DFT results

amorphous HfO2 with 6.7 OH/nm², reaction GaCl3 → GaCl2* + Cl* at a full inhibitor layer of (dimethylamino)trimethylsilane (bound by SiMe3(NMe2) + H* → SiC3H9* + C2H7N; 2.5 per nm²), 1.19 nm² periodic slab, gas held at 10 Pa by transition-state theory on r²SCAN+rVV10 (remark: not checked against measurements; one patch of a glass that a learned potential made; with estimated vibrations) → log10 of the forward prefactor in s⁻¹ at 250 °C, with the adsorbed state as the initial state 13.1, log10(k/s⁻¹) from the adsorbed state at 250 °C 0.8
bare (100) face of TiN, reaction MoO2Cl2 → MoO2Cl* + Cl* at a full inhibitor layer of methanethiol (bound by MeSH → CH3S* + ½ H2; 6.2 per nm²), 1.78 nm² periodic slab model by optB88-vdW//r²SCAN+rVV10 (remark: not checked against measurements; a product has no bond to the surface, and might desorb; other bonds change too) → reaction energy from the separated reactants to the adsorbed products -0.85 eV
clean Mo(110), MoCl5 adsorbed on a full inhibitor layer of hexanethiol (bound by HexSH → C6H13S* + ½ H2; 5.9 per nm²), 1.54 nm² periodic slab model by r²SCAN+rVV10 (remark: not checked against measurements; the adsorbed precursor is ionized, so this holds only at about one per cell) → E_ads of the molecule (negative = bound) -1.46 eV
Si-H/NH-terminated β-Si3N4(0001) (6.0 and 6.0 nm⁻², respectively), tricarbonyl(trimethylenemethane)ruthenium adsorbed, 1.50 nm² periodic slab model by r²SCAN+rVV10 → shortest C–H distance between the molecule and the surface (C in the molecule, H in the surface) 2.50 Å, total Bader charge of the adsorbed molecule -0.02 e
clean W(110), reaction MoCl5 → MoCl5* (between the inhibitors) at a full inhibitor layer of 1-octanethiol (bound by OctSH → C8H17S* + ½ H2; 6.1 per nm²), less one molecule per cell,, 1.48 nm² periodic slab, gas held at 10 Pa by transition-state theory on rev-vdW-DF2//r²SCAN+rVV10 (remark: not checked against measurements; from a constrained structure, not a true saddle; the adsorbed precursor is ionized, so this holds only at about one per cell; the inhibitors move aside, over an unknown barrier; the top may be a constrained point on the way into the layer; with estimated vibrations) → Arrhenius activation energy of the reaction from the adsorbed state at 400 °C 0.86 eV, log10(k/s⁻¹) from the adsorbed state at 400 °C 5.7
Si0.5Ge0.5(100)-(2×1), with one Cl on each dimer atom, reaction SiCl4 → SiCl3* + Cl* (opening one of the surface's Si-Ge bonds), 1.22 nm² cell by r²SCAN+rVV10 (remark: one random arrangement of the alloy) → d(Si–Ge) of the new bond in the product 2.45 Å, d(Cl–Si) of the new bond in the product 2.07 Å
clean Ru(0001), reaction Al(iBu)3 → C12H26Al* + H* (by C-H scission; Al(iBu)3 = triisobutylaluminium) at a full inhibitor layer of butanethiol (bound by BuSH → C4H9S* + ½ H2; 5.7 per nm²), 1.57 nm² periodic slab model by r²SCAN+rVV10 (remark: not checked against measurements; from a constrained structure, not a true saddle; the inhibitors move aside, over an unknown barrier) → ΔE‡ relative to the separated reactants 2.87 eV, activation barrier relative to the adsorbed state 3.57 eV, change in transition-state energy due to the inhibitor (inhibited − uninhibited, most favorable site on each) 5.62 eV
alpha-cristobalite SiO2(101) with 4.9 surface hydroxyls per nm² present as single silanols, MoCl5 adsorbed on a full inhibitor layer of (dimethylamino)trimethylsilane (bound by SiMe3(NMe2) + H* → SiC3H9* + C2H7N; 2.5 per nm²), less one molecule per cell,, 1.63 nm² periodic slab model by transition-state theory on HSE06-D3(BJ)//r²SCAN+rVV10 (remark: not checked against measurements; with estimated vibrations) → Arrhenius activation energy for molecular desorption (400 °C) 0.77 eV, log10 of the rate constant for non-dissociative desorption in s⁻¹ at 250 °C 9.1, log10 of the rate constant for non-dissociative desorption in s⁻¹ at 400 °C 10.8, log10 of the rate constant for non-dissociative desorption in s⁻¹ at 550 °C 11.8
clean Cu(111), reaction CoCp(CO)2 → Co(C5H5)(CO)* + CO* (CoCp(CO)2 = dicarbonyl(cyclopentadienyl)cobalt) at a full inhibitor layer of acetylacetone (enol) (bound by Hacac → C5H7O2* + ½ H2; 2.7 per nm²), 1.48 nm² periodic slab, gas held at 10 Pa by transition-state theory on rev-vdW-DF2//r²SCAN+rVV10 (remark: not checked against measurements; a higher saddle may lie on the way; the inhibitors move aside, over an unknown barrier; with estimated vibrations) → Arrhenius activation energy of the reaction from the adsorbed state at 250 °C 0.34 eV, log10(k/s⁻¹) from the adsorbed state at 250 °C 9.8, log10 of the rate constant of the reverse reaction in s⁻¹ at 250 °C 9.5, log₁₀ of the forward reaction rate per surface site (s⁻¹) at 250 °C, back reaction ignored -0.7
clean Ge(100)-p(2×2) with buckled dimers vs. amorphous SiO2 with 4.1 OH/nm², initial uptake of Si3H8 with no inhibitor, precursor pressure at the surface 10 Pa by transition-state theory on HSE06-D3(BJ)//r²SCAN+rVV10 (no better than guessing on published processes) (remark: r2SCAN+rVV10 missed its lab check on sticking probabilities; first steps on ideal surfaces, not a film's selectivity; one patch of a glass that a learned potential made; the slab has a lower form; this approach missed its lab check on selectivity) → Δlog₁₀(uptake rate) at 400 °C (bare Ge minus SiO2) 9.7, Δlog₁₀(uptake rate) at 500 °C (bare Ge minus SiO2) 8.0
bare WC(0001) with W termination, tricarbonyl(2,3-dimethylbutadiene)ruthenium adsorbed, 0.88 nm² periodic slab, gas held at 10 Pa by transition-state theory on optB88-vdW//r²SCAN+rVV10 (remark: not checked against measurements) → log10(θ) at adsorption-desorption equilibrium for the intact molecule, 250 °C, reactions ignored 0.0
disordered RuO2 adlayer on Ru(0001) with surface OH coverage of 3.8 per nm² (model of native RuOx on Ru), reaction [C5H7O2]* + Ru(tmm)(CO)3 → [C5H7O2]Ru(tmm)(CO)2* + CO (Ru(tmm)(CO)3 = tricarbonyl(trimethylenemethane)ruthenium) at a full inhibitor layer of acetylacetone (enol) (bound by Hacac + OH* → C5H7O2* + H2O; 2.5 per nm²), less one molecule per cell,, 1.57 nm² periodic slab, gas held at 10 Pa by transition-state theory on rev-vdW-DF2//r²SCAN+rVV10 (remark: not checked against measurements; a structure isn't fully relaxed; an upper limit; from a constrained structure, not a true saddle; its electronic state is in doubt; one patch of a glass that a learned potential made; the final products' energy is unknown; the true top may be higher; with estimated vibrations) → log10 of the net rate per site in s⁻¹ at 150 °C, ignoring competing reactions -24.8, log10 of the net rate per site in s⁻¹ at 250 °C, ignoring competing reactions -20.3, log10 of the net rate per site in s⁻¹ at 350 °C, ignoring competing reactions -17.2
Si(110) surface with each topmost Si atom capped by one hydrogen atom, reaction Si-H* + Ge2H6 → Si-GeH3* + GeH4, 1.25 nm² periodic slab model by optB88-vdW//r²SCAN+rVV10 (remark: r2SCAN+rVV10 missed its lab check on barriers; a lower path may exist) → activation barrier relative to the adsorbed state 2.36 eV, ΔE‡ relative to the separated reactants 2.01 eV
Si(100)-(2×1) with one OH and one H per dimer, the OH all facing the same side of the row, vs. amorphous SiO2 having 4.1 OH per nm², initial uptake of (cyclopentadienyl)tris(dimethylamido)hafnium with no inhibitor, precursor pressure at the surface 10 Pa by transition-state theory on ωB97M-V//r²SCAN+rVV10 (no better than guessing on published processes) (remark: r2SCAN+rVV10 missed its lab check on sticking probabilities; first steps on ideal surfaces, not a film's selectivity; one patch of a glass that a learned potential made; the slab has a lower form; this approach missed its lab check on selectivity) → log10 of the uptake rate on hydroxylated Si over that on SiO2 at 150 °C 0.0, log10 of the uptake rate on hydroxylated Si over that on SiO2 at 250 °C 0.0, log10 of the uptake rate on hydroxylated Si over that on SiO2 at 350 °C -0.2
uncovered cubic TaN(100) in a distorted form, reaction Si(nPr)(OMe)3 → C6H15O3Si* + H* (by C-H scission, with the H going to the surface's N; Si(nPr)(OMe)3 = trimethoxy(propyl)silane), 1.54 nm² periodic slab model by r²SCAN+rVV10 (remark: this method missed its lab check on barriers; a structure isn't fully relaxed; the ideal slab's distortion is peculiar to this cell) → activation barrier relative to the adsorbed state 1.55 eV, ΔE‡ relative to the separated reactants -1.71 eV
amorphous Ta2O5 with 4.7 OH per nm², carrying the product of O-H* + MoO2Br2 → O-MoO2Br* + HBr, H2 adsorbed, 1.27 nm² periodic slab, gas held at 10 Pa by transition-state theory on optB88-vdW//r²SCAN+rVV10 (remark: not checked against measurements; one patch of a glass that a learned potential made; the precursor's own reaction is doubtful; the reference surface relaxed to a lower form; the slab has a lower form) → log10(θ) at adsorption-desorption equilibrium for the intact molecule, 250 °C, reactions ignored -6.8
amorphous MoO3 with 4.1 OH per nm² (a model of molybdenum's native oxide), carrying the product of O-H* + MoO2(acac)2 → O-MoO2(acac)* + Hacac, reaction MoO2(acac)* + H2 → MoHO(OH)(acac)*, 1.46 nm² cell by HSE06-D3(BJ)//r²SCAN+rVV10 (remark: not checked against measurements; a structure isn't fully relaxed; one patch of a glass that a learned potential made; the precursor's own reaction is doubtful) → activation barrier relative to the adsorbed state 1.71 eV
Co(0001) surface with a full monolayer of hydrogen adsorbed at fcc sites, reaction Ru(tmm)(CO)3 → C7H5O3Ru* + H* (by C-H scission; Ru(tmm)(CO)3 = tricarbonyl(trimethylenemethane)ruthenium), 0.84 nm² periodic slab model by rev-vdW-DF2//r²SCAN+rVV10 (remark: not checked against measurements) → reaction energy from the separated reactants to the adsorbed products 1.81 eV
bare NiAl(110), reaction [C4H9S]* + MoCl5 → Cl* + [C4H9S]MoCl4 at a full inhibitor layer of butanethiol (bound by BuSH → C4H9S* + ½ H2; 6.5 per nm²), less one molecule per cell,, 0.92 nm² cell, gas at 10 Pa by transition-state theory on rev-vdW-DF2//r²SCAN+rVV10 (remark: not checked against measurements; a lower path may exist; each molecule is taken to wait as the bound ion; from a constrained structure, not a true saddle; the reference layer relaxed to a lower form; the top may be a constrained point on the way into the layer; with estimated vibrations) → log10 of the reactive sticking coefficient at 400 °C -9.9